Simulation summary

the study of adsorption in BEEF-vdW (on RPBE's structures) gives the hexagonal Zr₂Se (0001) surface in P6₃/mmc (slab: large) a standard deviation of the hydrogen adsorption energy over the BEEF-vdW ensemble of 0.08 eV.
the study of adsorption in BEEF-vdW (on RPBE's structures) predicts that the (110) surface of Mg2Zr2Ag in I4/mmm has a standard deviation of the hydrogen adsorption energy over the BEEF-vdW ensemble of 0.08 eV.
the study of adsorption in BEEF-vdW (on RPBE's structures) gives the tetragonal Ti₃WC₄ (001) surface in I4/mmm a standard deviation of the hydrogen adsorption energy over the BEEF-vdW ensemble of 0.11 eV, a standard deviation σ_BEEF of the binding energy of adsorbed OH of 0.24 eV and a σ_BEEF-vdW(ΔE_ads(H) − ΔE_ads(OH)) of 0.30 eV.
the study of adsorption in BEEF-vdW (on RPBE's structures) predicts that the (121) surface of Fe4Pt in I4/m (slab: large) has a standard deviation of the hydrogen adsorption energy over the BEEF-vdW ensemble of 0.07 eV, a standard deviation of the nitrogen adsorption energy over the BEEF-vdW ensemble of 0.28 eV and a BEEF-vdW ensemble uncertainty in the adsorption energy difference between H and N of 0.23 eV.
the study of adsorption in BEEF-vdW (on RPBE's structures) predicts that the (111) surface of ZrFe4Al in F-43m has a standard deviation of the hydrogen adsorption energy over the BEEF-vdW ensemble of 0.06 eV, a standard deviation of the sulfur adsorption energy over the BEEF-vdW ensemble of 0.12 eV and a BEEF-vdW ensemble uncertainty in the adsorption energy difference between H and S of 0.10 eV.
the study of adsorption in BEEF-vdW (on RPBE's structures) predicts that the orthorhombic Cu₂SiSe₃ (100) surface in Imm2 has a standard deviation of the hydrogen adsorption energy over the BEEF-vdW ensemble of 0.23 eV.
the study of adsorption in BEEF-vdW (on RPBE's structures) predicts that the orthorhombic Sr₂Pd₃P₃ (116) surface in Immm has a standard deviation of the hydrogen adsorption energy over the BEEF-vdW ensemble of 0.08 eV, a standard deviation of the sulfur adsorption energy over the BEEF-vdW ensemble of 0.12 eV and a BEEF-vdW ensemble uncertainty in the adsorption energy difference between H and S of 0.09 eV.
the study of adsorption in BEEF-vdW (on RPBE's structures) predicts that the rhombohedral CrFeCo₄Al₂ (011̄8) surface in R3̄m has a standard deviation of the hydrogen adsorption energy over the BEEF-vdW ensemble of 0.09 eV.
the study of adsorption in BEEF-vdW (on RPBE's structures) predicts that the (010) surface of ScMg2Ni in Cmcm (slab: large) has a standard deviation of the hydrogen adsorption energy over the BEEF-vdW ensemble of 0.12 eV, a standard deviation of the sulfur adsorption energy over the BEEF-vdW ensemble of 0.20 eV and a BEEF-vdW ensemble uncertainty in the adsorption energy difference between H and S of 0.13 eV.
the study of adsorption in BEEF-vdW (on RPBE's structures) predicts that the (111) surface of TaNiB in Cmcm has a standard deviation of the hydrogen adsorption energy over the BEEF-vdW ensemble of 0.05 eV, a standard deviation σ_BEEF of the binding energy of adsorbed CO of 0.17 eV and a σ_BEEF-vdW(ΔE_ads(H) − ΔE_ads(CO)) of 0.13 eV.
the study of adsorption in BEEF-vdW (on RPBE's structures) gives the hexagonal Ta₇Ru₆B₈ (123̄1) surface in P6/m a standard deviation of the hydrogen adsorption energy over the BEEF-vdW ensemble of 0.08 eV.
the study of adsorption in BEEF-vdW (on RPBE's structures) predicts that the orthorhombic Mg₂Pd₅Cu (201) surface in Pbam (slab: large) has a standard deviation of the hydrogen adsorption energy over the BEEF-vdW ensemble of 0.13 eV, a standard deviation of the sulfur adsorption energy over the BEEF-vdW ensemble of 0.28 eV and a BEEF-vdW ensemble uncertainty in the adsorption energy difference between H and S of 0.18 eV.